r²SCAN with HSE06 band edges predicts that substitutional Sc on the B site in monoclinic Al7BN8 (Cm) (ordered alloy, at the chemical-potential limit that minimizes the defect formation energy, μ_Sc = -1.98 eV and μ_B = -0.37 eV referenced to the elements) (remark: the host itself is unstable; the chemical potentials are unsure; not converged with the cell's size; not checked against measurements) has a formation energy at the VBM for charge state 0 of -1.55 eV and a formation energy for EF in the middle of the band gap of -1.55 eV.
r²SCAN+rVV10 with HSE06 band edges gives interstitial Ni in 1T-HfS2 (best-case growth conditions for incorporation, μ_Ni = 0 eV with the elemental standard state as zero) (remark: a lower state may be missing; not checked against measurements) a formation energy at the VBM for charge state +2 of -1.87 eV, a formation energy at the VBM for charge state +1 of -0.80 eV, a formation energy at the VBM for charge state 0 of -0.07 eV and a formation energy for EF in the middle of the band gap of -0.07 eV.
r²SCAN with HSE06 band edges gives substitutional Si on the O site in cubic La2O3 (growth conditions chosen to minimise the dopant's formation energy, chemical potentials of -0.56 eV (Si) and -5.41 eV (O) referenced to the elements) (remark: not checked against measurements) a formation energy at the VBM for charge state +3 of -7.61 eV, a formation energy at the VBM for charge state +1 of -0.44 eV, a formation energy at the VBM for charge state 0 of 2.65 eV, a formation energy at the VBM for charge state -1 of 7.08 eV and a formation energy at the VBM for charge state -2 of 11.21 eV.
r²SCAN+rVV10 with HSE06 band edges predicts that Sr on Sb's site in orthorhombic Sb2Se3 (Pnma) (on the 4c site with 6 Se neighbours at a mean 2.95 Å, in the growth that favours it most, with chemical potentials relative to the elements of -4.87 eV for Sr and -0.71 eV for Sb) (remark: not checked against measurements) has a formation energy at the VBM for charge state +1 of 0.39 eV, a formation energy at the VBM for charge state 0 of 0.97 eV, a formation energy at the VBM for charge state -1 of 0.98 eV and a formation energy for EF in the middle of the band gap of 0.27 eV.